formula, space group, case, functional, remark, result
α-cristobalite SiO2(101) slab with single (Q3) silanols at a coverage of 4.9 nm⁻², -, "O atom (in C8H19MoN2O; bonded to H and Mo; accepting an H bond from O) of the adsorbed product of the step O-Mo(NtBu)2(NMe2)* + H2O → O-Mo(NtBu)2(OH)* + HNMe2 (earlier: Mo(NtBu)2(NMe2)2 binds at O-H and loses NMe2 as HNMe2), coverage 0.61 per nm²", PBEsol ΔSCF on r²SCAN+rVV10 geometries, "its lab check passed, but had no case like this; the product may have lower forms", oxygen 1s ionisation energy referred to the adsorbate-free surface's vacuum level after calibration against a single measured line 537.76 eV; O 1s binding energy shift relative to the substrate peak -0.18 eV
NbN, Fm-3m, "in tension along [111], other stresses relaxed", DFT-r2SCAN, "in r2SCAN the structure is unstable, or nearly so, even before it's strained", stored elastic energy at 45% elongation 1289.9 meV atom⁻¹; stored elastic energy at 47.5% elongation 1429.6 meV atom⁻¹; stored elastic energy at 50% elongation 1570.2 meV atom⁻¹; stored elastic energy at 52.5% elongation 1710.8 meV atom⁻¹; stored elastic energy at 55% elongation 1851.0 meV atom⁻¹; stored elastic energy at 57.5% elongation 1990.0 meV atom⁻¹
TiN (titanium(III) nitride), Fm-3m, "unsupported nanowire of diameter 0.57 nm with its axis along [110], made, 8 atoms per repeat, as Ti4N4, 300 K, current along the wire", PBEsol on rescaled r²SCAN geometries, "not checked against measurements; gapped, so only thermal carriers conduct and the value is very unsure", ballistic Landauer conductance 0.362 G₀; area-normalized ballistic conductance 0.112 ×10¹⁵ S/m²; ballistic G/A as a fraction of the bulk value 0.0885; ratio of electrical conductivity to that of the bulk for a common constant relaxation time 0.0228
amorphous Ga-Zn mixed oxide with a molar Ga-to-Zn ratio of 1:2, -, "O atom (bonded to 2 Ga and 1 Zn; 3.29 Å from the defect) at interstitial H (charge -1; as H on metal; nearest metals Zn at 1.7 Å, Zn at 1.7 Å, Zn at 2.6 Å, Ga at 2.6 Å and Zn at 3.4 Å)", LAK on r²SCAN geometries, "such values missed their lab check; a learned potential made the glass; usually not the lowest form at this charge; the sign means little, as η is near 1", ¹⁷O quadrupolar coupling constant C_Q 4.76 MHz
a free-standing (101) film of 8 cation layers cut from polar orthorhombic (Pmn21) HfO2, -, "indexed on a 3.4 × 5.1 × 3.8 Å cell, bare, faces named by its polarization as cut", r²SCAN+rVV10, "not checked against measurements; the film left that phase as it relaxed, and what it became depends on the search", ECoN in cation layer 7 (numbered from the positive face of the polarization) 6.1; ECoN in cation layer 8 (numbered from the positive face of the polarization) 5.1
β-Si3N4(0001) with 6.0 NH2 and 6.0 NH per nm², -, "band of the antisymmetric N-H stretch of NH2 bonded to Hf and Si (mixed with the N-H stretch of weakly hydrogen-bonded NH bonded to two Si; one mode per cell) at the reacting site after the step N-H* + Hf(NEtMe)4 → N-Hf(NEtMe)3* + HNEtMe, 1.5 nm² cell", DFT-PBEsol, such values missed their lab check in r2SCAN+rVV10; the product may have lower forms, harmonic frequency 3431 cm^-1
clean NiAl(110), -, "N atom (bonded to 2 C and Hf, and to Al of the surface) of intact adsorbed HfCp(NMe2)3, coverage 1.08 per nm²", r²SCAN on r²SCAN+rVV10 geometries, the hole is probably overscreened in this small cell, "Q_Bader of N (final state, incl. core-hole charge) -1.28 e; increase in the adsorbate's Bader electron population with the core hole (an overestimate of the charge transfer) 0.37"
BHI/Cu(111), -, -, rev-vdW-DF2, "some starts fell apart, so it may be short-lived", "net Bader charge of the adsorbate -0.20 e; work-function difference between the surface with and without the adsorbate, one adsorbate per 0.9 nm² -0.29 eV; harmonic ν_max of the adsorbate 2519 cm^-1"
CH2C(ads) → CHC(ads) + H(ads) on the Ir(211) surface, -, -, r²SCAN+rVV10//rev-vdW-DF2, not checked against measurements, "reaction energy E_rxn, non-interacting separate adsorbates -0.75 eV"
isolated Cu⁰–Re⁰ atom pair, -, "lowest electronic state found, relative to the separate atoms", scalar-relativistic r²SCAN, not checked against measurements, E_int at R = 0.35 Å 7672.4 eV; E_int at R = 0.4 Å 5172.4 eV; E_int at R = 0.45 Å 3614.8 eV; E_int at R = 0.5 Å 2594.1 eV; E_int at R = 0.6 Å 1380.4 eV; E_int at R = 0.7 Å 745.2 eV
Ge (germanium), -, "P_Ge center, charge +1, no free-carrier scattering, 1e20 defects/cm³, 300 K, relaxation-time approximation", r²SCAN + T-matrix and Boltzmann transport, this method missed its lab check on dopants that give free carriers, phonon frequency at 50% cumulative lattice thermal conductivity 1.4 THz; phonon mean free path (MFP) at which cumulative κ reaches 50% of the total 460 nm
"Ru (0001), bare", -, "reaction AlMe3 → AlMe2* + Me* (AlMe3 = trimethylaluminium) at a full inhibitor layer of (dimethylamino)trimethylsilane (bound by SiMe3(NMe2) → SiC5H14N* + ½ H2; 1.9 per nm²), 1.57 nm² cell, gas at 10 Pa", transition-state theory on optB88-vdW//r²SCAN+rVV10, "not checked against measurements; from a constrained structure, not a true saddle; other bonds change too; the inhibitors move aside, over an unknown barrier; the top may be a constrained point on the way into the layer; with estimated vibrations", "Arrhenius activation energy of the reaction from the adsorbed state at 250 °C 0.36 eV; log10 k_fwd (k_fwd in s⁻¹, adsorbed reactant) at 250 °C 10.0; lg(k_rev/s⁻¹), T = 250 °C 3.9; log10 of the site-normalised forward rate (s⁻¹) at 250 °C, reverse step neglected 3.8"